When wurtzite Zn0.67Mg0.33O with 4.17% of the anions replaced by Se (stress-free, one quasi-random Zn32Mg16O46Se2 cell) is calculated with r2SCAN+rVV10 (remark: not checked against measurements), the c-axis longitudinal acoustic velocity with piezoelectric stiffening is 6.65 km s⁻¹.
We ran r2SCAN+rVV10 on wurtzite Zn0.67Mg0.33O with scandium substituted on 8.33% of cation sites and a compensating cation-vacancy concentration of 4.17% of cation sites (stress-free, one quasi-random Zn26Mg16Sc4O48 cell) (remark: not checked against measurements) and found that its c-axis longitudinal acoustic velocity with piezoelectric stiffening is 5.84 km s⁻¹.
We ran r²SCAN on wurtzite ZnO with In on 8.33% of the cation sites and compensating vacancies on 4.17% of the cation sites (stress-free, one quasi-random Zn42In4O48 cell) (remark: not checked against measurements) and found that its c-axis longitudinal acoustic velocity with piezoelectric stiffening is 5.73 km s⁻¹.
When wz-GaN:Sr,Sn with 16.7% Sr and 16.7% Sn as percentages of all cation sites (stress-free, one quasi-random Ga32Sr8Sn8N48 cell) is calculated with DFT-LDA (remark: not checked against measurements; the gap is narrow, which makes responses unsure; linear only in small strains), the c-axis longitudinal acoustic velocity with piezoelectric stiffening is 6.39 km s⁻¹.